First-principles data

MACE-MPA-0 (machine-learned potential) gives tetragonal Ti₇Cr (I4/mmm) a lowest q = 0 optical phonon frequency ν_opt (minus sign if imaginary) of 38.00 1/cm.

DFT-PBEsol gives Cu5Al6 (Immm) (on the lattice of Pt5Al6) a calculated band gap of 0.0 eV.

DFT-HSE06 gives trigonal V₅Mo (P3̄m1) (remark: doubtful: it relaxed to a cell whose proportions differ from the given one's by over 8%) a formation energy of -0.1 eV/atom.

rev-vdW-DF2 gives orthorhombic PbSnSe₂ (Amm2) (+1% uniaxial strain along [010]) a ΔE vs. the undeformed cell of 0.420 meV/atom and a uniaxial stress (tension positive) of 0.574 GPa.

DFT (LDA) gives rhombohedral MgBiF₆ (R3̄m) (at 8 GPa) an average volume per atom of 11 Å^3/atom.

DFT-PBEsol predicts that Zr3Ir2RhIn3 (P-62m) has a lowest q = 0 optical phonon frequency ν_opt (minus sign if imaginary) of 86.82 1/cm.

DFT-r2SCAN gives cubic Cs₂KVF₆ (Fm3̄m) a calculated band gap of 0.0 eV.

DFT-PBEsol gives Ta8Nb3 (C2/m) (-3% biaxial strain in the (001) plane) a DOS within ~0.4 eV of EF of 1.304 states/eV per atom, a ΔE vs. the undeformed cell of 28.41 meV/atom and an average in-plane stress (σxx + σyy)/2 (tensile > 0) of -8.573 GPa.